{"formula": "ordered In₀.₅Ga₀.₅S", "sg": "P3̄m1", "xc": "PET-OMat-S+D3(BJ) (machine-learned potential)", "elastic modulus C44 [GPa]": 9.44}
{"formula": "SrCaMoWO8", "sg": "I-4", "xc": "PBE", "atomic volume [Å³/atom]": 14}